According to a mean-field microkinetic model on r2SCAN+rVV10//rev-vdW-DF2 (worse than guessing on published processes), thermal Rh ALD on a Rh(111) surface with MeCpRh(CHD) as precursor followed by O2 and finally NH3 (doses: 10 Pa for 2 s then 100 Pa for 10 s then 100 Pa for 10 s, with 5 s purges, chd: 1,3-cyclohexadiene) (remark: this model missed its lab check; depends on steps whose barriers are unknown; the model has no sink for the precursor's carbon, so any that stays limits growth; the slab's lower magnetic state isn't used; no growth of Rh, with solid C favoured; that may be false, as this functional puts deposition too far uphill) has a net Rh gain per ALD cycle at a substrate temperature of 100 °C of 0.00 atoms/nm².